Computed values

| formula | space group | case | functional | E<sub>surf</sub> [J/m²] |
|---|---|---|---|---|
| hexagonal Pt<sub>2</sub>SrGe | P6<sub>3</sub>/mmc | (10-10) surface, d<sub>slab</sub> = 7.5 Å | r2SCAN | 1.31 |